Compound; Case; Theory; Remark; Adsorbate-induced vacuum level shift relative to the adsorbate-free surface [eV]
α-cristobalite SiO2(101) slab carrying 4.9 NH2 per nm² of surface; reacted atomic O (turned into H2NO (with NH2 from the slab, on Si)), adsorbed at a surface density of 0.61 × 10¹⁴ per cm²; r²SCAN on r²SCAN+rVV10 geometries; "one of several forms of this termination; the surface is metastable, as it has a lower form; other products may be lower"; 0.11
bare, unpassivated (001) surface of the monoclinic polymorph of HfO2; intact adsorbed AlMe2(OiPr), adsorbed at a surface density of 0.95 × 10¹⁴ per cm²; r²SCAN on r²SCAN+rVV10 geometries; "the surface is metastable, as it has a lower form; at best metastable, as a reacted form is lower; a bond of the surface opens"; -0.34
amorphous InGaZnO4 surface at a coverage of 6.9 OH per nm²; intact adsorbed SiH3(NiPr2), adsorbed at a surface density of 0.86 × 10¹⁴ per cm²; r²SCAN on r²SCAN+rVV10 geometries; "one small patch, and a learned potential made the glass; the surface is metastable, as it has a lower form"; -0.37
bare Ge(100), with buckled dimers (p(2×2)); intact adsorbed TiCl4, coverage 0.78 per nm²; r²SCAN on r²SCAN+rVV10 geometries; -; 0.49
amorphous Si2N2O (NH2: 1.7 nm⁻², OH: 3.4 nm⁻², NH: 3.4 nm⁻²); intact adsorbed GaMe3, adsorbed at a surface density of 0.85 × 10¹⁴ per cm²; r²SCAN on r²SCAN+rVV10 geometries; "one small patch, and a learned potential made the glass; the surface is metastable, as it has a lower form"; 0.38
non-crystalline Si3N4 with 4.3 F and 4.3 NH terminations per nm²; reacted O2 (split into O (on N) and O (on Si)), adsorbed at a surface density of 0.86 × 10¹⁴ per cm²; r²SCAN on r²SCAN+rVV10 geometries; "one small patch, and a learned potential made the glass; the surface is metastable, as it has a lower form; other products may be lower"; 0.34
(100)-oriented Si0.5Ge0.5 in the 2×1 dimer reconstruction with one chemisorbed H at every dimer atom; reacted Al(NMe2)3 (inserted into a surface Ge-Si bond), adsorbed at a surface density of 0.82 × 10¹⁴ per cm²; r²SCAN on r²SCAN+rVV10 geometries; "one random arrangement of the alloy; other products may be lower"; -0.35
hydroxylated wurtzite ZnO(10-10), with 3.0 terminal OH, 3.0 bridging OH and 3.0 H2O per nm²; reacted EtSH (split into C2H5S (on Zn) and H2O (with OH from the slab, with no bond to the surface)), coverage 0.75 per nm²; r²SCAN on r²SCAN+rVV10 geometries; other products may be lower; 0.20
hydroxylated α-Al2O3(0001) slab carrying 15.3 bridging OH groups per square nanometer of surface; intact adsorbed HF, adsorbed at a surface density of 0.73 × 10¹⁴ per cm²; r²SCAN on r²SCAN+rVV10 geometries; -; 0.51
Si(100)-(2×1), with one NH2 and one H on each dimer, and every NH2 on the same side of the row; reacted XeF2 (split into Xe (with no bond to the surface) and 2 × F (on Si)), coverage 0.85 per nm²; r²SCAN on r²SCAN+rVV10 geometries; other products may be lower; 0.13
OH/H-terminated AlN(10-10) (one OH on each top-layer Al, one H on each top-layer N); reacted Hf(NMe2)4 (split into C6H18HfN3 (on O) and C2H7N (with H from the slab, with no bond to the surface)), adsorbed at a surface density of 1.08 × 10¹⁴ per cm²; r²SCAN on r²SCAN+rVV10 geometries; "the surface is metastable, as it has a lower form; other products may be lower"; 0.11